{"formula": "Cu2O(100) slab with 5.6 bridge-bonded OH per nm² (native Cu oxide model)", "case": "reaction O-H* + Ru(C6H6)(chd) → O-Ru(C6H6)(chd·H)* (Ru(C6H6)(chd) = (benzene)(1,3-cyclohexadiene)ruthenium), surface cell area 1.43 nm²", "xc": "r²SCAN+rVV10", "d(H–C) of the new bond in the product [Å]": 1.10, "d(Ru–O) of the new bond in the product [Å]": 2.14}
{"formula": "AlN(0001) surface terminated by NH2 on three quarters of the top Al and by NH3 on the remaining quarter", "case": "reaction N-H* + Ru(PhEt)(Et-chd) → N-Ru(PhEt)(Et-chd·H)* (Ru(PhEt)(Et-chd) = (1-ethyl-1,4-cyclohexadiene)(ethylbenzene)ruthenium), surface cell area 1.00 nm²", "xc": "r²SCAN+rVV10", "remark": "includes a surface proton's move; the polar slab has an unscreened field", "d(H–C) of the new bond in the product [Å]": 1.19, "d(Ru–N) of the new bond in the product [Å]": 2.33}
{"formula": "β-Si3N4(0001) with 6.0 OH and 6.0 NH per nm²", "case": "reaction O-H* + Ru(chd)(CO)3 → O-Ru(CO)3(chd·H)* (Ru(chd)(CO)3 = tricarbonyl(1,3-cyclohexadiene)ruthenium), 1.50 nm² cell", "xc": "r²SCAN+rVV10", "remark": "the slab has a lower form", "d(H–C) of the new bond in the product [Å]": 1.09, "d(Ru–O) of the new bond in the product [Å]": 2.20}